We ran r²SCAN with HSE06's shift on Si–K–Na–Li–O glass (22.5 at.% Si, 12.4 at.% K, 7.1 at.% Na, 2.2 at.% Li and 55.8 at.% O) (remark: a learned potential made the glass) and found that its calculated Tauc-plot optical bandgap is 5.42 eV and its refractive index at 633 nm is 1.497.
When Co0.42Fe0.42Ta0.16 glass is calculated with r2SCAN meta-GGA (remark: a learned potential made the glass), the mass per unit volume is 10.30 g/cm³, the mean number of nearest neighbours is 12.7, the mean bond distance is 2.616 Å and the formation energy E_f is 0.0610 eV atom⁻¹.